DFT results

1. perovskite-type LaScO₃, (001) film, -3% epitaxial strain, P21/m phase, pseudocubic a ≤ b, monodomain, at constant strain and T = 0 K: DFT-PBEsol (remark: not checked against measurements) average static dielectric constant 29.6, static out-of-plane permittivity 36.9, static dielectric constant along a 24.4, b-axis static dielectric constant 27.7, static dielectric constant along c 36.9
2. perovskite SrTiO3 with 1 Zr for Ti in 4 formula units, (001) film at +1% biaxial strain, space group P1, pseudocubic axes a ≤ b, single domain at 0 K and fixed strain: DFT (LDA) (remark: the same calculation in r2SCAN+rVV10 missed its lab check; for one orientation of the dopants; the cell is polar, so this may be a frozen ferroelectric's response; omits the quantum motion that keeps real SrTiO3 non-polar) average static dielectric constant 67.5, static out-of-plane permittivity 62.9, static dielectric constant along a 66.6, b-axis static dielectric constant 72.9, static dielectric constant along c 62.9
3. Gd,Ge-codoped m-Hf₀.₅Zr₀.₅O₂ (P21/c), 12.5% Gd and 6.25% Ge per cation site, compensating V_O on 3.12% of O sites, zero stress, one Hf₁₃Zr₁₃Gd₄Ge₂O₆₂ special quasirandom structure (SQS): r2SCAN+rVV10 (remark: the cell is held, and may deform if free) mean static dielectric constant at fixed strain 18.4, minimum principal value of the static relative permittivity tensor at fixed strain 15.8, intermediate principal clamped static permittivity ε^S 18.9, highest principal static relative permittivity at constant strain 20.6
4. TiO₂:Al,F (rutile, 1 Al_Ti + 1 F_O in 8 f.u.), monodomain (001) epilayer, -2% biaxial strain, most stable arrangement identified, sp. gr. Cm, ideal rutile crystal axes a ≤ b, constant-strain conditions at 0 K: DFT-PBEsol (remark: the same calculation in r2SCAN+rVV10 missed its lab check; undoped rutile TiO2 comes out much too soft) average static dielectric constant 102, static out-of-plane permittivity 129, static dielectric constant along a 88.0, b-axis static dielectric constant 88.0, static dielectric constant along c 129
5. polar orthorhombic (Pca21) ZrO2 with Sr on 6.25% of the cation sites and compensating vacancies on 3.12% of the O sites, (001) film at -2% biaxial strain, one quasi-random Zr30Sr2O62 cell: DFT (LDA) (remark: not checked against measurements) mean static dielectric constant at fixed strain 24.4, εzz^S (static, z along the film normal) 29.2, mean optical dielectric constant 5.37, low-frequency dielectric constant along [100], the long axis, at constant strain 20.4, εb at fixed strain (static) 23.7, εc at fixed strain (static, polar axis) 29.2
6. anatase-phase TiO₂ in which tin replaces 1 of the titanium atoms in 8 formula units, (001) film, 0% epitaxial strain, P4̄2m phase, ideal anatase axes, a ≤ b, monodomain, at constant strain and T = 0 K: DFT (LDA) (remark: the same calculation in r2SCAN+rVV10 missed its lab check) average static dielectric constant 40.6, static out-of-plane permittivity 23.1, static dielectric constant along a 49.3, b-axis static dielectric constant 49.3, static dielectric constant along c 23.1
7. tetragonal (P42/nmc) ZrO₂ co-doped with Al on 6.25% and Ga on 6.25% of the cation sites, with compensating vacancies on 3.12% of the O sites, zero stress, one Zr₂₈Al₂Ga₂O₆₂ special quasirandom structure (SQS): r2SCAN+rVV10 (remark: this method missed its lab check; the tetragonal cell is distorted, and is tetragonal only on average) mean static dielectric constant at fixed strain 29.0, minimum principal value of the static relative permittivity tensor at fixed strain 20.7, intermediate principal clamped static permittivity ε^S 30.0, highest principal static relative permittivity at constant strain 36.1
8. tetragonal (P42/nmc) Hf₀.₅Zr₀.₅O₂ doped with 12.5 at.% Ce (cation basis), zero stress, one Hf₁₄Zr₁₄Ce₄O₆₄ special quasirandom structure (SQS): r2SCAN+rVV10 (remark: this method missed its lab check) mean static dielectric constant at fixed strain 57.0, minimum principal value of the static relative permittivity tensor at fixed strain 20.7, intermediate principal clamped static permittivity ε^S 69.0, highest principal static relative permittivity at constant strain 81.2
9. polar orthorhombic (Pca21) ZrO₂ with Lu on 12.5% of the cation sites and compensating vacancies on 3.12% of the O sites, zero stress, one Zr₂₈Lu₄O₆₂ special quasirandom structure (SQS): hybrid DFT (HSE06) (remark: the polar phase is strongly distorted) mean static dielectric constant at fixed strain 28.1, low-frequency dielectric constant along [100], the long axis, at constant strain 21.9, εb at fixed strain (static) 26.5, εc at fixed strain (static, polar axis) 35.9
10. polar orthorhombic (Pca21) HfO2 with Al on 6.25% of the cation sites and Ta on 6.25% of the cation sites, (001) film at -2% biaxial strain, one quasi-random Hf28Al2Ta2O64 cell: r2SCAN+rVV10 (remark: not checked against measurements) mean static dielectric constant at fixed strain 20.0, εzz^S (static, z along the film normal) 21.3, mean optical dielectric constant 4.74, low-frequency dielectric constant along [100], the long axis, at constant strain 17.7, εb at fixed strain (static) 20.9, εc at fixed strain (static, polar axis) 21.3
11. tetragonal (P42/nmc) Hf0.5Zr0.5O2 with Y on 12.5% of the cation sites and Nb on 12.5% of the cation sites, stress-free, one quasi-random Hf12Zr12Y4Nb4O64 cell: DFT-PBEsol (remark: the same calculation in r2SCAN+rVV10 missed its lab check) mean static dielectric constant at fixed strain 38.5, minimum principal value of the static relative permittivity tensor at fixed strain 24.0, intermediate principal clamped static permittivity ε^S 43.7, highest principal static relative permittivity at constant strain 47.7
12. polar orthorhombic (Pca21) Hf₀.₅Zr₀.₅O₂ with La on 12.5% of the cation sites and compensating vacancies on 3.12% of the O sites, zero stress, one Hf₁₄Zr₁₄La₄O₆₂ special quasirandom structure (SQS): r2SCAN+rVV10 mean static dielectric constant at fixed strain 27.1, low-frequency dielectric constant along [100], the long axis, at constant strain 23.8, εb at fixed strain (static) 25.8, εc at fixed strain (static, polar axis) 31.6